DFT results

| Formula | Case | Functional | Remark | C 1s binding energy (referenced to the vacuum level of the adsorbate-free surface, calibrated to one measured line) [eV] |
|---|---|---|---|---|
| (101) surface of α-cristobalite SiO2 with a single-silanol density of 4.9 nm⁻² | C atom (in C16H41HfN4; bonded to 3 H and C; 2.5 Å above the adsorbate-free surface's top heavy atom) of reacted Hf(NEt2)4 (turned into C16H41HfN4 (with H from the slab, on O)), adsorbed at a surface density of 0.61 × 10¹⁴ per cm² | HSE06 ΔSCF on r2SCAN+rVV10 geometries | its lab check passed, but had no case like this; other products may be lower | 290.64 |